DFT results

Task: estimate the RPBE on rescaled r²SCAN geometries result for P trapped at a vacancy of Nb in NbAl3 (I4/mmm) (remark: not checked against measurements).
Answer: log10 of the vacancy-to-host-atom ratio at which half of the phosphorus is trapped at 100 °C -48.8, log10 of the vacancy-to-host-atom ratio at which half of the phosphorus is trapped at 400 °C -27.2 and log10 of the vacancy-to-host-atom ratio at which half of the phosphorus is trapped at 800 °C -17.2

Task: estimate the LAK on r²SCAN geometries result for an O atom (bonded to 1 In, 2 Ga and 1 Zn; 2.53 Å from the defect) at interstitial H (charge -1; as H on metal; nearest metals Zn at 1.8 Å, Ga at 1.8 Å, Zn at 2.2 Å, Zn at 2.5 Å and Zn at 2.7 Å) in amorphous In-Ga-Zn oxide (In:Ga:Zn = 1:1:4) (remark: such values missed their lab check; a learned potential made the glass; usually not the lowest form at this charge).
Answer: C_Q(¹⁷O) -2.73 MHz

Task: estimate the harmonic transition-state theory on RPBE//rev-vdW-DF2 result for the reaction CH3CH2OH* → CH2CH2OH* + H* on Ru(0001) precovered with 1.3 cod per nm² (1.59 nm² cell, cod: 1,5-cyclooctadiene) (remark: any barrier to entering the layer is left out).
Answer: log10(reaction probability per collision from the gas) at 300 °C, site blocking by the layer ignored -13.3

Q: What does RPBE//rev-vdW-DF2 give for the reaction SiH2Br* → SiHBr* + H* on Si-terminated Mo5Si3(110)?
A: The barrier height from the adsorbed reactant to the transition state is 0.79 eV.

Task: estimate the r²SCAN on HSE06 geometries result for the Y_Hf-Zr_Hf associate in o-hafnia (Pca2₁, no. 29) (charge +1, spin 1, about C1 symmetry, nucleus: Hf with 7 O at 2.05 to 2.21 Å, 4.2 Å from the atom with the most spin) (remark: the electron may be partly the host's own; the isotropic part lacks core polarization).
Answer: isotropic component of the ¹⁷⁷Hf hyperfine tensor -10.4 MHz and ¹⁷⁷Hf anisotropic hyperfine parameter b (A∥ = a + 2b) 0.30 MHz

Task: estimate the DD-PBE0 on HSE06 geometries result for the Si_Zr-Ta_Zr associate in monoclinic zirconium dioxide (charge 0, spin 1/2, about C1 symmetry, nucleus: O with 1 Si at 1.67 Å and 2 Zr at 2.12 to 2.20 Å, 1.67 Å from the atom with the most spin) (remark: this charge is never the stable one).
Answer: isotropic part of the ¹⁷O hyperfine tensor -47.4 MHz, axial component of the ¹⁷O hyperfine tensor, (A∥ − A_iso)/2 -9.19 MHz, electric quadrupole interaction constant eQV_zz/h of O-17 -2.86 MHz and net unpaired spin inside the atomic Voronoi polyhedron 0.054 electrons

Q: What does optB88-vdW//rev-vdW-DF2 give for the elementary step PF₃* → PF₂* + F* at the Al/Ru-terminated (110) surface of RuAl (remark: the same calculation in rev-vdW-DF2 missed its lab check)?
A: The barrier height from the adsorbed reactant to the transition state is 0.59 eV and the transition-state energy referenced to the vapor-phase reactant is -1.43 eV.

Q: What does DD-PBE0 on HSE06 geometries give for the In_Ga-S_O associate in beta-gallium(III) oxide (charge +1, spin 1/2, on the O site with 3 Ga at a mean 1.91 Å and the Ga site with 6 O at a mean 2.00 Å, about C1 symmetry, nucleus: O with 3 Ga at 1.89 to 2.09 Å, 2.39 Å from the atom with the most spin) (remark: this charge is never the stable one)?
A: The isotropic part of the ¹⁷O hyperfine tensor is -101 MHz, the axial component of the ¹⁷O hyperfine tensor, (A∥ − A_iso)/2 is -58.7 MHz and the net unpaired spin inside the atomic Voronoi polyhedron is 0.356 electrons.

Task: estimate the rev-vdW-DF2 result for the band of the symmetric Mo-O stretch of O bonded to Ga and Mo (one mode per cell) at the reacting site after the step MoO2Cl2 → MoO2Cl* + Cl* on bare GaAs(110) (1.4 nm² cell) (remark: the product may have lower forms).
Answer: harm. freq. 847 1/cm

Q: What does GGA-PBEsol give for W(Al) Σ3 (112)/[11̄0] symmetric tilt grain boundary, bcc W host with Al at the boundary (one segregated atom for every 0.74 nm² of boundary) (remark: the same calculation in r2SCAN missed its lab check)?
A: The solute segregation energy to the lowest-energy site from a substitutional site in bulk W (negative if bound) is -0.12 eV.

Q: What does r2SCAN meta-GGA give for interstitial C near the interface of Al2O3 on 4H-SiC(0001) (0.5 Å into the amorphous Al2O3 from interface 2, the C face, (000-1), of 4H-SiC against Al2O3, bonded to 1 C + 3 Si at charge +2, bonded to 2 Al + 1 C + 1 Si at charge -4) (remark: one site in one model; includes a wider rearrangement of the stack; its depth differs with its charge; the same calculation in HSE06 missed its lab check)?
A: The defect level (+2/0) above E_V of 4H-SiC is 0.47 eV.

Task: estimate the r²SCAN+rVV10 result for the band of the O-H stretch of weakly hydrogen-bonded OH bonded to Si (the lower in wavenumber of 2 such; 3 modes per cell) at the reacting site before the step O-SiMe3* + WF6 → O-WF5* + SiMe3F (earlier: SiMe3(NMe2) binds at O-H and loses NMe2 as HNMe2) on hydroxylated α-cristobalite SiO₂(101) (single silanols, 4.9 OH/nm²) (cell covering 1.6 square nanometres).
Answer: average length of the stretching bonds 0.968 Å, k_∥ (Cartesian, interatomic, along the bond) 47.0 eV/Å² and length of the H···O hydrogen bond 2.31 Å